With r2SCAN+rVV10, we obtain for the ligand transfer F* + Al(CH3)3 → CH3* + AlF(CH3)2, which hands CH3 to a top Y atom (originally bonded to 3 O and 3 F) on fluorinated bixbyite Y2O3(111), with 3.1 F per nm² (1.94 nm² cell) (remark: the saddle may be that of another motion) an interatomic C-Y distance in the activated complex (bond made by the reaction) of 2.59 Å, an interatomic Al-F distance in the activated complex (bond made by the reaction) of 1.74 Å, an Al-C separation at the saddle point (bond broken in the reaction) of 2.40 Å, a F-Y separation at the saddle point (bond broken in the reaction) of 4.61 Å and a lower bound on the imaginary-mode wavenumber of the transition state of 34 1/cm.